Calculated properties

| crystal | space group | case | method | remark | result |
|---|---|---|---|---|---|
| TaCo7 | Fm-3m | Hf substituting for Ta, 1 in 4 | BEEF-vdW | doubtful: it includes the strain energy of another functional's geometry | energy of substitution -0.11 eV |
| Ge2As2Te5 | P-3m1 | tungsten on the arsenic site, site fraction 1/8 | r2SCAN+rVV10 | - | energy of substitution 0.91 eV |
| GaLa2Sb4 | P-4m2 | neutral antisite gallium on the lanthanum sublattice, 28-site supercell, all Δμ = 0 relative to the elemental phases | PET-OMAD-S (machine-learned potential) | doubtful: it relaxed to a cell whose proportions differ from the given one's by over 8% | energy of formation 2.98 eV |
| (010) HgBa2PSb surface | P21/m | 11.7-Å-thick slab | HISS+SOC | - | calculated smallest direct gap 1.127 eV |
| ZrSr2GeO6 | Fm-3m | bismuth on the germanium site, site fraction 1/4 | PBEsol | doubtful: the cell's symmetry or starting geometry may have kept it from a lower structure | M_tot per cell 0.407 μ_B; maximum atom-resolved spin moment 0.078 μ_B |
| A15 Nb3Ge | - | magnesium on the niobium site, with 8.33% magnesium | r2SCAN+D3(BJ) | - | average DOS within approximately ±0.4 eV of the Fermi level 0.768 states/eV per atom |
| VPd2NiGe2 | P21/m | (100) surface, 18.6 Å film | r2SCAN+rVV10 | - | average DOS within approximately ±0.2 eV of the Fermi level 0.618 states/eV per atom |
| In2SiS2Se | P-1 | nanosheet, 1L | HISS | - | ionisation energy 5.62 eV |